1. Al5Cu4Rh (P4/mmm, no. 123): LAK density of states N(E) averaged over approximately E_F ± 0.2 eV 0.309 states/eV per atom
2. ordered TiIn0.5Ga0.5 (P4/mmm, no. 123): HSE06 density of states N(E) averaged over approximately E_F ± 0.2 eV 0.446 states/eV per atom, ⟨v_F⟩ 4.764 10⁵ m/s
3. InRu2Hf (P4/mmm, no. 123): optB88-vdW density of states N(E) averaged over approximately E_F ± 0.2 eV 0.589 states/eV per atom, ⟨v_F⟩ 4.127 10⁵ m/s
4. Mn2C (I4/mcm): OFR2 density of states N(E) averaged over approximately E_F ± 0.2 eV 1.022 states/eV per atom, degree of spin polarisation around E_F 46.03 %, maximum spin magnetic moment on a single atom 1.966 μB
5. Hf3W3Ge2Si (P-62m): LDA density of states N(E) averaged over approximately E_F ± 0.2 eV 0.941 states/eV per atom
6. β-MoGe2 (I4/mmm): r2SCAN+D3(BJ)-ATM density of states N(E) averaged over approximately E_F ± 0.2 eV 0.151 states/eV per atom, ⟨v_F⟩ 4.287 10⁵ m/s
7. Ti3Mn (Immm): PBEsol density of states N(E) averaged over approximately E_F ± 0.2 eV 0.939 states/eV per atom, ⟨v_F⟩ 2.747 10⁵ m/s, Hill shear modulus 66.96 GPa, aggregate Young's modulus Y (VRH) 174.0 GPa, VRH Poisson's ratio 0.299, polycrystalline longitudinal elastic wave velocity v_l 6.456 km/s
8. CoLuBN (P4/nmm, no. 129), fixed YCoBN cell: r2SCAN+rVV10 density of states N(E) averaged over approximately E_F ± 0.2 eV 0.226 states/eV per atom
9. C54 TiGe2 (Fddd, no. 70), (100) biaxial strain, ε_∥ = +2%, ε_⊥ = 0: LDA density of states N(E) averaged over approximately E_F ± 0.2 eV 0.380 states/eV per atom, E(ε) − E(0) 12.66 meV/atom, ⟨σ_∥⟩ (tension positive) 6.324 GPa
10. V2HfC (Cmmm, no. 65): PBEsol+SOC density of states N(E) averaged over approximately E_F ± 0.2 eV 0.829 states/eV per atom
11. W2TiC2 (Immm, no. 71): optB86b-vdW density of states N(E) averaged over approximately E_F ± 0.2 eV 0.424 states/eV per atom
12. Ag3Pt5 (R-3m, no. 166): LDA density of states N(E) averaged over approximately E_F ± 0.2 eV 0.728 states/eV per atom
13. Mg2SbN (R-3m, no. 166): r2SCAN density of states N(E) averaged over approximately E_F ± 0.2 eV 0.109 states/eV per atom
14. AuSc2Ga (Fm-3m, no. 225): r2SCAN density of states N(E) averaged over approximately E_F ± 0.2 eV 0.610 states/eV per atom, direction-averaged Drude plasma frequency 4.422 eV, bulk resistivity × MFP, directional mean 14.14 10⁻¹⁶ Ω m²
15. TiPt6Pd (P4/mmm): HISS density of states N(E) averaged over approximately E_F ± 0.2 eV 0.635 states/eV per atom
16. AuSbSn (P4/nmm, no. 129): HSE06 density of states N(E) averaged over approximately E_F ± 0.2 eV 0.430 states/eV per atom